{"formula": "tetragonal CuMnAs(001) on cubic LaAlO3(100)", "xc": "r2SCAN+rVV10 with HSE06 band edges", "remark": "this method failed a lab check: a barrier's change between two metals on one substrate", "n-type Schottky barrier [eV]": 1.39, "p-type Schottky barrier [eV]": 3.48}
{"formula": "Bi(0001) on top of CaWO4(001) (scheelite type)", "xc": "r2SCAN+rVV10", "interfacial distance [Å]": 2.58}
{"formula": "hexagonal Pt2Ge(10-10) on monoclinic MgGeO3(110)", "xc": "r2SCAN+rVV10 with HSE06 band edges", "remark": "this method failed a lab check: a barrier's change between two metals on one substrate", "n-type Schottky barrier [eV]": 0.85, "p-type Schottky barrier [eV]": 3.74}
{"formula": "film of orthorhombic GdGaO3(100) on cubic ZnTe(110)", "xc": "r2SCAN+rVV10", "W_sep [J/m²]": 0.49, "minimum interfacial distance [Å]": 2.00, "interface dipole [eV]": -0.69}